DFT results

1. Ag$_{4}$ZnGa$_{4}$ in I4/mmm: r2SCAN meta-GGA field gradient Vzz (Ga) -0.54 ×10²¹ V/m², field gradient's asymmetry (Ga) 0.81, quadrupole coupling size (Ga) 2.22 MHz, highest NQR line (Ga) 1.23 MHz
2. CaPd$_{2}$O$_{4}$ in I4$_{1}$/a: r2SCAN meta-GGA log moment slope with log volume 3.50, hydrostatic bulk modulus 107 GPa
3. TlMnGe$_{2}$Cl$_{8}$ in P$\bar{1}$: r2SCAN+U+rVV10 electron mass (at 9° from a) 23 m_e, electron mass (at 5° from [111]) 34 m_e
4. Sr(BF$_{4}$)$_{3}$ in P6$_{3}$/m: r2SCAN meta-GGA nearest neighbours (B–F) 1.38 Å, nearest neighbours (Sr–F) 2.50 Å
5. C$_{20}$H$_{14}$ClFeNO$_{2}$ in P$\bar{1}$: r2SCAN+rVV10 mean Bader charge (N) -1.31 e, mean Bader charge (H) 0.09 e, mean Bader charge (Fe) 0.84 e, mean Bader charge (C) 0.09 e, mean Bader charge (O) -1.20 e, mean Bader charge (Cl) -0.27 e
6. LiLa$_{2}$ScS$_{5}$ in Cmc2$_{1}$: r2SCAN meta-GGA mean Bader basin volume (Li) 3.3 Å³, mean Bader basin volume (La) 20.6 Å³, mean Bader basin volume (Sc) 10.3 Å³, mean Bader basin volume (S) 27.8 Å³
7. Y$_{4}$IrSi$_{3}$ in Pmm2: r2SCAN meta-GGA shear modulus 50.1 GPa, Young's modulus 128 GPa, Poisson ratio 0.28, density 5.99 g/cm³, hydrostatic bulk modulus 95.2 GPa, universal anisotropy index 0.35
8. HgMnCl$_{4}$ in R$\bar{3}$m: r2SCAN+U+rVV10 sizes of spin moments (with spin-orbit coupling, Mn) 4.53 μB, net spin moment (with spin-orbit coupling) 5.00 μB per formula unit